Computed values

| Compound | Symmetry | Method | Result |
|---|---|---|---|
| orthorhombic Lu2Hf2O7 | Ama2 | HSE06 hybrid DFT | total (electronic + ionic) dielectric constant 22 |
| trigonal MgPd2In2 | P-3m1 | r2SCAN meta-GGA | cell volume per atom 19 Å^3/atom |